Calculated properties

formula & space group & system & method & remark & result \\
\hline
cubic ordered Ta0.5Nb0.5Mo & Fm-3m, #225 & - & HSE06 & doubtful & density of states within about 0.2 eV of the Fermi level 0.591 states/eV per atom \\
PtSnTe3S & P3m1 & - & rev-vdW-DF2 & - & density of states within about 0.2 eV of the Fermi level 0.480 states/eV per atom \\
tetragonal MoNi2Al & P4/mmm, #123 & +4.5% shear deformation between [110] and [001] & LDA (VWN)+SOC & - & density of states within about 0.2 eV of the Fermi level 0.774 states/eV per atom; mean Fermi velocity 3.800 10⁵ m/s \\
MoPt2-type VPt2 & Immm, #71 & - & rev-vdW-DF2 & - & density of states within about 0.2 eV of the Fermi level 0.696 states/eV per atom; mean Fermi velocity 4.611 10⁵ m/s \\
MoRu2Cu & I4/mmm & - & PBEsol & - & density of states within about 0.2 eV of the Fermi level 1.055 states/eV per atom; mean Fermi velocity 3.654 10⁵ m/s; shear modulus (Hill average) 96.72 GPa; Young's modulus (Hill average) 260.2 GPa; elastic constant C11 372.1 GPa; elastic constant C12 203.4 GPa \\
Ti2MoNi & P4/mmm & - & r2SCAN+SOC & - & density of states within about 0.2 eV of the Fermi level 0.888 states/eV per atom; mean Fermi velocity 3.108 10⁵ m/s \\
D03 Cu3Al & - & - & rev-vdW-DF2 & - & density of states within about 0.2 eV of the Fermi level 0.267 states/eV per atom; mean Fermi velocity 11.88 10⁵ m/s \\
orthorhombic Hf4ON & Cmmm, #65 & using the Hf4CN cell parameters & HISS+SOC & - & density of states within about 0.2 eV of the Fermi level 0.310 states/eV per atom \\
rock-salt InN & Fm-3m, #225 & ε = +3% along [110], all other strain components zero & optB88-vdW & - & density of states within about 0.2 eV of the Fermi level 0.206 states/eV per atom; mean Fermi velocity 2.796 10⁵ m/s; energy relative to the unstrained cell 10.23 meV/atom; uniaxial stress, positive in tension 7.902 GPa \\
trigonal In3Sn2 & P-3m1, #164 & - & PBEsol & - & density of states within about 0.2 eV of the Fermi level 0.492 states/eV per atom \\
tetragonal V2Mn & I4/mmm, #139 & - & mBEEF & - & density of states within about 0.2 eV of the Fermi level 0.480 states/eV per atom; mean Fermi velocity 5.047 10⁵ m/s \\
Sc2Co4BCSi2 & Amm2 & - & LDA & - & density of states within about 0.2 eV of the Fermi level 0.452 states/eV per atom \\